Relaxed structures from a DFT study of the ligand transfer F* + AlCl(CH3)2 → Cl* + AlF(CH3)2, which hands Cl to a top Zr atom (originally bonded to 6 F) on amorphous ZrF4

They can include metastable forms and reference structures, such as a clean host or a free molecule. Learned potentials proposed many of the starting structures, and made any amorphous part.

A slab (84 F and 21 Zr atoms), relaxed in r2SCAN+rVV10 with the first 29 atoms held:
105
Lattice="11.8 0 0 0 11.8 0 0 0 27.5" pbc="T T F"
F 5.17 3.667 6
F 0.532 4.225 6.299
F 5.885 0.834 6.603
F 3.021 1.759 6.646
F 0.841 9.251 6.901
F 9.832 0.775 7.142
Zr 4.769 2.257 7.186
F 8.232 7.753 7.41
F 10.081 3.403 7.685
F 5.358 6.38 7.696
F 0.776 6.566 7.722
Zr 11.765 4.638 8.037
F 10.121 5.927 7.964
F 6.467 2.883 8.49
F 3.026 7.664 8.563
Zr 1.106 8.451 8.568
F 0.235 2.608 8.72
F 3.941 3.478 8.74
F 10.767 8.273 8.673
F 2.725 10.107 8.707
Zr 10.246 1.605 8.766
F 4.37 0.72 8.857
F 1.751 4.505 8.991
F 11.655 0.06 9.06
Zr 8.93 7.241 9.077
F 4.989 9.115 9.229
Zr 4.928 7.051 9.395
F 8.822 0.213 9.552
F 8.221 5.291 9.582
F 6.933 7.457 9.733
F 8.897 2.819 9.781
F 8.556 9.286 9.775
Zr 4.127 10.893 9.966
F 11.124 4.883 10.106
F 5.766 5.2 10.097
F 3.421 5.912 10.124
F 0.644 9.707 10.079
F 6.309 10.947 10.055
F 0.779 7.113 10.242
Zr 7.021 3.526 10.33
Zr 3.121 3.915 10.602
F 2.255 11.65 10.562
F 2.151 2.296 10.705
F 10.878 1.413 10.859
F 5.013 3.031 10.913
F 9.986 7.079 10.892
F 7.04 1.68 11.024
Zr 8.116 10.826 11.077
Zr 0.299 11.56 11.116
F 10.278 10.604 11.164
F 3.545 9.508 11.374
F 1.427 4.781 11.466
F 4.968 7.465 11.496
F 4.486 0.238 11.632
Zr 11.641 6.087 11.777
F 7.725 4.132 12.108
F 2.426 7.266 12.258
F 8.287 9.233 12.343
F 8.88 0.397 12.365
F 3.877 4.654 12.398
F 0.759 10.159 12.506
F 6.587 11.035 12.516
F 10.061 5.123 12.632
F 0.825 0.944 12.662
F 11.628 7.841 12.817
F 8.032 6.697 13.048
Zr 3.886 8.211 13.123
F 2.266 3.121 13.533
F 0.559 5.504 13.591
F 4.374 10.183 13.63
Zr 5.237 0.352 13.712
F 4.999 2.431 13.688
F 5.979 8.314 13.652
F 3.199 0.656 13.921
F 9.087 2.743 13.9
F 6.173 4.767 13.922
F 10.56 10.896 13.939
Zr 8.279 4.801 14.108
F 7.135 1.11 14.161
F 4.134 6.528 14.181
F 2.24 8.805 14.286
Zr 7.921 8.398 14.374
Zr 9.197 0.684 14.476
Zr 4.074 4.195 14.498
Zr 0.168 9.379 14.466
F 8.205 10.565 14.548
F 9.953 8.481 14.551
F 11.14 1.382 14.677
F 1.189 11.185 14.743
Zr 1.5 1.535 14.764
F 10.221 5.103 15.174
F 8.126 6.541 15.344
F 2.389 5.197 15.388
F 0.398 7.382 15.386
F 0.552 3.36 15.474
F 5.252 11.722 15.529
F 3.247 2.649 15.601
F 7.832 3.963 15.729
Zr 0.367 5.361 15.692
F 7.1 8.773 16.02
F 4.894 4.603 16.127
F 8.967 0.773 16.321
F 11.557 9.729 16.262
F 1.458 1.124 16.59
F 0.277 5.492 17.56

A slab (1 Al, 2 C, 1 Cl, 84 F, 6 H and 21 Zr atoms), relaxed in r2SCAN+rVV10 with the first 29 atoms held:
115
Lattice="11.8 0 0 0 11.8 0 0 0 27.5" pbc="T T F"
F 5.17 3.667 6
F 0.532 4.225 6.299
F 5.885 0.834 6.603
F 3.021 1.759 6.646
F 0.841 9.251 6.901
F 9.832 0.775 7.142
Zr 4.769 2.257 7.186
F 8.232 7.753 7.41
F 10.081 3.403 7.685
F 5.358 6.38 7.696
F 0.776 6.566 7.722
Zr 11.765 4.638 8.037
F 10.121 5.927 7.964
F 6.467 2.883 8.49
F 3.026 7.664 8.563
Zr 1.106 8.451 8.568
F 0.235 2.608 8.72
F 3.941 3.478 8.74
F 10.767 8.273 8.673
F 2.725 10.107 8.707
Zr 10.246 1.605 8.766
F 4.37 0.72 8.857
F 1.751 4.505 8.991
F 11.655 0.06 9.06
Zr 8.93 7.241 9.077
F 4.989 9.115 9.229
Zr 4.928 7.051 9.395
F 8.822 0.213 9.552
F 8.221 5.291 9.582
F 6.933 7.456 9.74
F 8.895 2.817 9.778
F 8.552 9.286 9.793
Zr 4.128 10.893 9.967
F 11.157 4.898 10.106
F 5.77 5.198 10.093
F 3.424 5.894 10.103
F 0.641 9.707 10.08
F 6.312 10.951 10.059
Zr 7.019 3.53 10.323
F 0.797 7.125 10.253
F 2.142 2.288 10.619
Zr 3.12 3.905 10.621
F 2.26 11.641 10.568
F 10.875 1.409 10.857
F 5.012 3.019 10.912
F 9.992 7.066 10.882
F 7.051 1.693 11.045
Zr 8.12 10.841 11.079
Zr 0.299 11.555 11.105
F 10.274 10.612 11.165
F 3.551 9.511 11.385
F 1.451 4.794 11.498
F 4.944 7.454 11.49
F 4.491 0.234 11.636
Zr 11.655 6.107 11.791
F 7.744 4.201 12.07
F 2.414 7.26 12.286
F 8.889 0.425 12.367
F 3.983 4.726 12.367
F 8.312 9.271 12.369
F 0.742 10.177 12.515
F 6.598 11.048 12.521
F 0.853 0.97 12.62
F 10.083 5.031 12.569
F 11.568 7.882 12.796
F 8.227 6.738 13.009
Zr 3.885 8.208 13.132
F 2.451 3.056 13.329
F 0.529 5.582 13.613
F 6.017 8.309 13.576
Zr 5.243 0.355 13.716
F 5.024 2.426 13.693
F 4.407 10.166 13.651
F 3.215 0.621 13.932
F 9.001 2.857 13.993
F 6.324 4.716 13.983
Zr 8.357 4.91 14.029
F 10.532 10.892 13.964
F 7.141 1.138 14.156
F 4.216 6.54 14.186
F 2.241 8.822 14.285
Zr 4.05 4.195 14.441
Zr 7.899 8.467 14.386
Zr 9.187 0.705 14.476
Zr 0.156 9.376 14.486
F 11.093 1.419 14.557
F 9.909 8.506 14.62
F 8.182 10.619 14.568
Zr 1.49 1.56 14.67
F 1.168 11.218 14.731
F 0.583 3.433 15.034
F 10.147 5.494 15.027
F 2.394 5.168 15.212
F 7.834 6.58 15.269
F 0.332 7.407 15.343
F 3.164 2.656 15.537
F 5.282 11.733 15.536
Zr 0.343 5.356 15.747
F 8.082 4.179 15.952
F 7.05 8.874 16.012
F 4.925 4.478 16.082
F 8.982 0.83 16.326
F 11.573 9.764 16.278
F 1.271 1.266 16.508
Cl 10.792 3.86 17.393
F 1.105 5.925 17.365
H 9.324 6.92 17.515
Al 8.566 4.455 17.694
H 7.638 6.829 17.999
C 8.612 6.347 18.116
H 8.032 2.046 18.383
C 7.739 3.042 18.72
H 6.649 3.106 18.65
H 8.909 6.477 19.162
H 7.995 3.119 19.78

A slab (1 Al, 2 C, 1 Cl, 84 F, 6 H and 21 Zr atoms), relaxed in r2SCAN+rVV10 with the first 29 atoms held:
115
Lattice="11.8 0 0 0 11.8 0 0 0 27.5" pbc="T T F"
F 5.17 3.667 6
F 0.532 4.225 6.299
F 5.885 0.834 6.603
F 3.021 1.759 6.646
F 0.841 9.251 6.901
F 9.832 0.775 7.142
Zr 4.769 2.257 7.186
F 8.232 7.753 7.41
F 10.081 3.403 7.685
F 5.358 6.38 7.696
F 0.776 6.566 7.722
Zr 11.765 4.638 8.037
F 10.121 5.927 7.964
F 6.467 2.883 8.49
F 3.026 7.664 8.563
Zr 1.106 8.451 8.568
F 0.235 2.608 8.72
F 3.941 3.478 8.74
F 10.767 8.273 8.673
F 2.725 10.107 8.707
Zr 10.246 1.605 8.766
F 4.37 0.72 8.857
F 1.751 4.505 8.991
F 11.655 0.06 9.06
Zr 8.93 7.241 9.077
F 4.989 9.115 9.229
Zr 4.928 7.051 9.395
F 8.822 0.213 9.552
F 8.221 5.291 9.582
F 6.934 7.463 9.738
F 8.897 2.816 9.783
F 8.563 9.288 9.774
Zr 4.139 10.894 9.961
F 11.148 4.912 10.097
F 5.778 5.205 10.096
F 3.425 5.889 10.093
F 0.649 9.705 10.094
F 6.322 10.942 10.054
F 0.797 7.129 10.245
Zr 7.02 3.534 10.334
F 2.136 2.28 10.579
Zr 3.107 3.904 10.623
F 2.267 11.639 10.576
F 10.879 1.402 10.858
F 5.004 3.038 10.927
F 9.982 7.087 10.888
F 7.039 1.692 11.042
Zr 8.126 10.823 11.076
Zr 0.302 11.552 11.088
F 10.294 10.597 11.161
F 3.578 9.538 11.404
F 1.43 4.791 11.489
F 4.945 7.462 11.489
F 4.521 0.246 11.617
Zr 11.642 6.119 11.786
F 7.722 4.162 12.107
F 2.43 7.3 12.28
F 8.897 0.401 12.356
F 3.95 4.771 12.355
F 8.321 9.25 12.353
F 0.8 10.232 12.541
F 6.607 11.033 12.519
F 0.859 1.026 12.591
F 10.109 5.055 12.569
F 11.585 7.923 12.771
F 8.175 6.729 13.058
Zr 3.906 8.223 13.137
F 2.485 3.024 13.234
F 0.578 5.64 13.6
F 6.023 8.303 13.578
Zr 5.262 0.358 13.7
F 5.048 2.434 13.682
F 4.435 10.178 13.679
F 3.213 0.624 13.816
F 9.084 2.77 13.902
F 6.191 4.808 13.922
F 10.579 10.899 13.94
Zr 8.327 4.846 14.105
F 7.152 1.116 14.171
F 4.183 6.564 14.217
F 2.251 8.865 14.29
Zr 4.123 4.216 14.416
Zr 7.921 8.43 14.386
Zr 9.212 0.707 14.465
Zr 1.516 1.593 14.539
Zr 0.172 9.382 14.47
F 8.22 10.604 14.549
F 11.144 1.398 14.57
F 9.943 8.53 14.616
F 1.207 11.325 14.778
F 0.609 3.438 14.882
F 10.191 5.387 15.059
F 2.424 5.118 15.215
F 0.334 7.423 15.314
F 7.958 6.588 15.35
F 5.197 0.034 15.541
F 3.131 2.595 15.469
F 7.902 4.023 15.739
Zr 0.384 5.355 15.707
F 7.025 8.87 15.981
F 4.896 4.425 16.105
F 9.059 0.779 16.325
F 11.645 9.792 16.27
F 1.127 1.436 16.555
F 1.091 6.003 17.325
Cl 10.976 3.754 17.357
H 2.734 3.849 17.869
Al 0.739 2.227 18.159
H 10.691 0.52 18.553
C 2.331 3.209 18.657
H 3.133 2.52 18.938
C 11.504 0.933 19.154
H 0.327 0.096 19.482
H 2.144 3.854 19.519
H 11.057 1.371 20.05

A slab (1 Al, 2 C, 1 Cl, 84 F, 6 H and 21 Zr atoms), relaxed in r2SCAN+rVV10 with the first 29 atoms held:
115
Lattice="11.8 0 0 0 11.8 0 0 0 27.5" pbc="T T F"
F 5.17 3.667 6
F 0.532 4.225 6.299
F 5.885 0.834 6.603
F 3.021 1.759 6.646
F 0.841 9.251 6.901
F 9.832 0.775 7.142
Zr 4.769 2.257 7.186
F 8.232 7.753 7.41
F 10.081 3.403 7.685
F 5.358 6.38 7.696
F 0.776 6.566 7.722
Zr 11.765 4.638 8.037
F 10.121 5.927 7.964
F 6.467 2.883 8.49
F 3.026 7.664 8.563
Zr 1.106 8.451 8.568
F 0.235 2.608 8.72
F 3.941 3.478 8.74
F 10.767 8.273 8.673
F 2.725 10.107 8.707
Zr 10.246 1.605 8.766
F 4.37 0.72 8.857
F 1.751 4.505 8.991
F 11.655 0.06 9.06
Zr 8.93 7.241 9.077
F 4.989 9.115 9.229
Zr 4.928 7.051 9.395
F 8.822 0.213 9.552
F 8.221 5.291 9.582
F 6.935 7.462 9.73
F 8.896 2.817 9.784
F 8.564 9.289 9.753
Zr 4.139 10.894 9.962
F 6.319 10.941 10.044
F 11.138 4.906 10.094
F 5.773 5.203 10.096
F 3.423 5.904 10.114
F 0.655 9.708 10.093
Zr 7.016 3.528 10.331
F 0.8 7.126 10.252
F 2.123 2.296 10.631
Zr 3.104 3.913 10.616
F 2.265 11.652 10.575
F 10.881 1.409 10.856
F 4.997 3.039 10.922
F 9.984 7.111 10.892
F 7.032 1.684 11.028
Zr 8.125 10.808 11.071
Zr 0.304 11.56 11.097
F 10.304 10.594 11.154
F 3.583 9.533 11.397
F 1.425 4.807 11.494
F 4.985 7.47 11.487
F 4.513 0.251 11.616
Zr 11.623 6.107 11.78
F 7.696 4.11 12.125
F 2.478 7.282 12.321
F 8.344 9.218 12.325
F 8.903 0.371 12.36
F 3.904 4.726 12.378
F 10.036 5.089 12.532
F 0.828 10.235 12.539
F 6.612 11.032 12.502
F 0.797 1.006 12.649
F 11.658 7.908 12.77
F 8.065 6.67 13.043
Zr 3.957 8.233 13.137
F 2.342 3.026 13.319
F 0.438 5.564 13.613
F 6.071 8.358 13.591
Zr 5.254 0.368 13.695
F 5.018 2.439 13.68
F 4.456 10.204 13.659
F 3.194 0.643 13.842
F 9.101 2.68 13.868
F 6.166 4.782 13.942
F 10.603 10.865 13.941
Zr 8.328 4.757 14.105
F 7.152 1.075 14.168
F 4.275 6.599 14.221
F 2.324 8.93 14.273
Zr 7.99 8.355 14.364
Zr 9.215 0.643 14.467
Zr 4.115 4.24 14.457
Zr 0.239 9.372 14.462
F 8.239 10.515 14.525
Zr 1.503 1.599 14.602
F 10.03 8.451 14.58
F 11.138 1.346 14.704
F 1.212 11.311 14.817
F 0.543 3.397 15.128
F 10.23 4.944 15.051
F 2.411 5.234 15.065
F 8.197 6.492 15.336
F 0.61 7.405 15.298
F 5.183 0.044 15.538
F 3.157 2.631 15.496
F 7.813 3.884 15.688
Zr 0.355 5.388 15.738
F 7.129 8.711 15.995
F 4.843 4.551 16.15
F 8.947 0.653 16.312
F 11.671 9.721 16.267
F 1.246 1.418 16.649
H 10.287 3.042 17.039
F 11.156 6.089 17.173
Cl 1.694 4.399 17.72
C 10.633 2.691 18.017
Al 0.733 2.328 18.149
H 10.029 1.811 18.249
H 10.359 3.467 18.738
H 2.815 1.512 19.373
C 1.749 1.569 19.606
H 1.412 0.556 19.842
H 1.647 2.162 20.518

A slab (1 Al, 2 C, 1 Cl, 84 F, 6 H and 21 Zr atoms), relaxed in r2SCAN+rVV10 with the first 29 atoms held:
115
Lattice="11.8 0 0 0 11.8 0 0 0 27.5" pbc="T T F"
F 5.17 3.667 6
F 0.532 4.225 6.299
F 5.885 0.834 6.603
F 3.021 1.759 6.646
F 0.841 9.251 6.901
F 9.832 0.775 7.142
Zr 4.769 2.257 7.186
F 8.232 7.753 7.41
F 10.081 3.403 7.685
F 5.358 6.38 7.696
F 0.776 6.566 7.722
Zr 11.765 4.638 8.037
F 10.121 5.927 7.964
F 6.467 2.883 8.49
F 3.026 7.664 8.563
Zr 1.106 8.451 8.568
F 0.235 2.608 8.72
F 3.941 3.478 8.74
F 10.767 8.273 8.673
F 2.725 10.107 8.707
Zr 10.246 1.605 8.766
F 4.37 0.72 8.857
F 1.751 4.505 8.991
F 11.655 0.06 9.06
Zr 8.93 7.241 9.077
F 4.989 9.115 9.229
Zr 4.928 7.051 9.395
F 8.822 0.213 9.552
F 8.221 5.291 9.582
F 6.933 7.454 9.739
F 8.898 2.819 9.782
F 8.549 9.286 9.794
Zr 4.125 10.893 9.968
F 11.157 4.892 10.101
F 5.763 5.197 10.089
F 3.422 5.904 10.117
F 0.641 9.707 10.08
F 6.308 10.954 10.058
Zr 7.021 3.531 10.324
F 0.792 7.121 10.255
F 2.149 2.293 10.649
Zr 3.125 3.91 10.613
F 2.256 11.643 10.565
F 10.878 1.411 10.858
F 5.014 3.019 10.909
F 9.992 7.063 10.881
F 7.053 1.695 11.044
Zr 8.115 10.841 11.079
Zr 0.296 11.555 11.109
F 10.27 10.612 11.166
F 3.548 9.509 11.385
F 1.453 4.791 11.491
F 4.95 7.458 11.493
F 4.479 0.237 11.638
Zr 11.65 6.093 11.792
F 7.71 4.22 12.075
F 2.416 7.254 12.291
F 8.887 0.428 12.361
F 3.96 4.688 12.387
F 8.303 9.274 12.372
F 10.068 5.006 12.531
F 0.732 10.17 12.516
F 6.591 11.055 12.517
F 0.847 0.957 12.633
F 11.573 7.862 12.803
F 8.226 6.743 13.014
Zr 3.883 8.206 13.134
F 2.379 3.064 13.399
F 0.519 5.529 13.61
F 6.012 8.313 13.598
F 4.403 10.171 13.648
Zr 5.23 0.357 13.718
F 4.99 2.429 13.704
F 3.201 0.625 13.953
F 8.995 2.856 13.974
F 6.347 4.679 14.05
Zr 8.364 4.918 14.032
F 10.527 10.901 13.973
F 7.128 1.148 14.143
F 4.213 6.53 14.18
F 2.244 8.831 14.28
Zr 7.898 8.467 14.395
Zr 9.175 0.71 14.467
Zr 4.018 4.189 14.473
Zr 0.153 9.376 14.485
F 11.087 1.431 14.564
F 9.912 8.513 14.615
F 8.173 10.628 14.564
Zr 1.473 1.555 14.704
F 1.157 11.212 14.741
F 10.158 5.616 14.929
F 0.557 3.421 15.18
F 2.362 5.182 15.206
F 7.808 6.582 15.274
F 0.365 7.404 15.324
F 5.287 11.734 15.537
F 3.156 2.651 15.578
Zr 0.311 5.369 15.753
F 8.268 4.21 15.984
F 7.078 8.885 16.032
F 4.877 4.514 16.11
F 8.967 0.856 16.316
F 11.573 9.737 16.284
F 1.273 1.228 16.539
F 10.75 4.301 16.937
H 9.562 7.048 17.358
Al 9.071 4.518 17.61
Cl 1.203 5.964 17.837
C 8.99 6.41 18.042
H 7.968 6.798 18.042
H 7.626 2.626 18.522
H 9.321 2.183 18.616
C 8.625 3.015 18.739
H 9.399 6.589 19.041
H 8.636 3.296 19.795

A slab (1 Al, 2 C, 1 Cl, 84 F, 6 H and 21 Zr atoms), relaxed in r2SCAN+rVV10 with the first 29 atoms held:
115
Lattice="11.8 0 0 0 11.8 0 0 0 27.5" pbc="T T F"
F 5.17 3.667 6
F 0.532 4.225 6.299
F 5.885 0.834 6.603
F 3.021 1.759 6.646
F 0.841 9.251 6.901
F 9.832 0.775 7.142
Zr 4.769 2.257 7.186
F 8.232 7.753 7.41
F 10.081 3.403 7.685
F 5.358 6.38 7.696
F 0.776 6.566 7.722
Zr 11.765 4.638 8.037
F 10.121 5.927 7.964
F 6.467 2.883 8.49
F 3.026 7.664 8.563
Zr 1.106 8.451 8.568
F 0.235 2.608 8.72
F 3.941 3.478 8.74
F 10.767 8.273 8.673
F 2.725 10.107 8.707
Zr 10.246 1.605 8.766
F 4.37 0.72 8.857
F 1.751 4.505 8.991
F 11.655 0.06 9.06
Zr 8.93 7.241 9.077
F 4.989 9.115 9.229
Zr 4.928 7.051 9.395
F 8.822 0.213 9.552
F 8.221 5.291 9.582
F 6.934 7.461 9.74
F 8.891 2.816 9.78
F 8.559 9.289 9.786
Zr 4.134 10.89 9.964
F 11.168 4.907 10.096
F 5.78 5.202 10.094
F 3.428 5.88 10.087
F 0.644 9.714 10.078
F 6.319 10.945 10.063
Zr 7.016 3.532 10.322
F 0.805 7.129 10.26
F 2.114 2.28 10.592
Zr 3.096 3.895 10.609
F 2.27 11.642 10.573
F 10.88 1.414 10.859
F 4.992 3.034 10.917
F 9.994 7.08 10.881
F 7.032 1.696 11.04
Zr 8.132 10.836 11.08
Zr 0.309 11.565 11.108
F 10.284 10.62 11.164
F 3.553 9.511 11.384
F 1.449 4.793 11.506
F 4.939 7.451 11.486
F 4.504 0.229 11.635
Zr 11.649 6.109 11.8
F 7.729 4.17 12.089
F 3.988 4.788 12.333
F 2.429 7.244 12.309
F 8.885 0.428 12.369
F 8.333 9.264 12.36
F 10.063 5.021 12.497
F 0.76 10.188 12.513
F 6.609 11.035 12.525
F 0.86 0.988 12.628
F 11.585 7.892 12.789
F 8.194 6.723 13.003
Zr 3.893 8.217 13.133
F 2.549 3.069 13.259
F 6.038 8.359 13.533
F 5.085 2.421 13.632
F 0.483 5.569 13.629
Zr 5.265 0.343 13.71
F 4.396 10.177 13.653
F 3.237 0.644 13.919
F 6.213 4.777 13.898
F 10.552 10.917 13.936
F 9.031 2.841 13.995
Zr 8.368 4.902 14.02
F 7.157 1.122 14.18
F 4.293 6.584 14.203
Zr 4.11 4.199 14.321
F 2.241 8.818 14.291
Zr 7.903 8.461 14.378
Zr 9.215 0.708 14.482
Zr 0.161 9.388 14.482
F 11.135 1.427 14.616
F 9.911 8.521 14.587
F 8.205 10.61 14.567
Zr 1.524 1.571 14.681
F 1.185 11.231 14.728
F 10.1 5.405 14.943
F 2.505 5.143 15.035
F 0.675 3.434 15.109
F 7.858 6.569 15.279
F 0.283 7.439 15.351
F 3.273 2.698 15.477
F 5.276 11.729 15.533
F 7.755 4.089 15.819
Zr 0.418 5.396 15.804
F 7.025 8.863 15.99
F 5.092 4.408 16.11
F 9.004 0.804 16.33
F 11.538 9.807 16.26
F 1.443 1.237 16.517
H 6.257 1.604 17.064
Al 6.558 4.156 17.21
F 1.556 6.037 17.16
Cl 10.881 4.449 17.518
H 6.438 6.679 17.63
C 6.418 2.342 17.855
C 6.812 5.809 18.175
H 7.325 2.038 18.385
H 7.873 5.99 18.372
H 5.586 2.236 18.558
H 6.308 5.789 19.145

A slab (1 Cl, 83 F and 21 Zr atoms), relaxed in r2SCAN+rVV10 with the first 29 atoms held:
105
Lattice="11.8 0 0 0 11.8 0 0 0 27.5" pbc="T T F"
F 5.17 3.667 6
F 0.532 4.225 6.299
F 5.885 0.834 6.603
F 3.021 1.759 6.646
F 0.841 9.251 6.901
F 9.832 0.775 7.142
Zr 4.769 2.257 7.186
F 8.232 7.753 7.41
F 10.081 3.403 7.685
F 5.358 6.38 7.696
F 0.776 6.566 7.722
Zr 11.765 4.638 8.037
F 10.121 5.927 7.964
F 6.467 2.883 8.49
F 3.026 7.664 8.563
Zr 1.106 8.451 8.568
F 0.235 2.608 8.72
F 3.941 3.478 8.74
F 10.767 8.273 8.673
F 2.725 10.107 8.707
Zr 10.246 1.605 8.766
F 4.37 0.72 8.857
F 1.751 4.505 8.991
F 11.655 0.06 9.06
Zr 8.93 7.241 9.077
F 4.989 9.115 9.229
Zr 4.928 7.051 9.395
F 8.822 0.213 9.552
F 8.221 5.291 9.582
F 6.933 7.457 9.733
F 8.897 2.819 9.781
F 8.557 9.286 9.775
Zr 4.127 10.893 9.966
F 11.126 4.883 10.106
F 5.766 5.198 10.096
F 3.421 5.911 10.123
F 0.643 9.707 10.078
F 6.309 10.947 10.055
F 0.779 7.113 10.243
Zr 7.021 3.526 10.331
Zr 3.122 3.914 10.603
F 2.255 11.65 10.563
F 2.15 2.297 10.701
F 10.878 1.413 10.859
F 5.012 3.03 10.913
F 9.987 7.079 10.891
F 7.041 1.679 11.024
Zr 8.116 10.826 11.077
Zr 0.299 11.561 11.115
F 10.279 10.605 11.165
F 3.545 9.508 11.374
F 1.429 4.782 11.468
F 4.968 7.464 11.495
F 4.486 0.238 11.633
Zr 11.641 6.087 11.778
F 7.722 4.133 12.108
F 2.426 7.265 12.26
F 8.289 9.235 12.342
F 8.881 0.397 12.366
F 3.883 4.659 12.396
F 0.76 10.162 12.506
F 6.587 11.036 12.517
F 10.06 5.121 12.627
F 0.825 0.947 12.659
F 11.629 7.842 12.814
F 8.035 6.699 13.049
Zr 3.887 8.21 13.124
F 2.277 3.118 13.521
F 0.555 5.498 13.593
F 5.981 8.314 13.649
F 4.376 10.183 13.631
Zr 5.236 0.352 13.713
F 4.999 2.43 13.69
F 3.199 0.654 13.922
F 9.086 2.744 13.9
F 6.177 4.766 13.928
F 10.559 10.895 13.943
Zr 8.282 4.803 14.108
F 7.133 1.111 14.162
F 4.137 6.528 14.183
F 2.241 8.808 14.285
Zr 7.921 8.399 14.374
Zr 9.196 0.685 14.477
Zr 4.073 4.196 14.495
Zr 0.169 9.379 14.464
F 8.204 10.565 14.549
F 9.954 8.484 14.551
F 11.138 1.382 14.674
F 1.187 11.188 14.744
Zr 1.498 1.537 14.758
F 10.226 5.114 15.163
F 8.127 6.543 15.345
F 0.546 3.37 15.439
F 2.384 5.2 15.379
F 0.403 7.376 15.369
F 5.251 11.721 15.53
F 3.239 2.651 15.598
F 7.848 3.97 15.735
Zr 0.366 5.364 15.694
F 7.097 8.773 16.019
F 4.889 4.6 16.128
F 8.967 0.773 16.323
F 11.572 9.714 16.266
F 1.444 1.137 16.586
Cl 0.23 5.498 18.004
